DFT results

When FeC4O4·2H2O [R-3] is calculated with r2SCAN+U+rVV10 shifted to the HSE06 gap, the refractive index at long wavelengths is 1.72, the electronic permittivity is 2.96, the refractive index at 589 nm is 1.82, the birefringence at long wavelengths is 0.010, the birefringence at 589 nm is 0.020 and the Abbe number is 7.9. When C12H20N2O2 [#2] is calculated with r2SCAN+rVV10 shifted to the HSE06 gap, the refractive index at long wavelengths is 1.68, the electronic permittivity is 2.84, the refractive index at 589 nm is 1.74, the birefringence at long wavelengths is 0.324, the birefringence at 589 nm is 0.416 and the Abbe number is 13.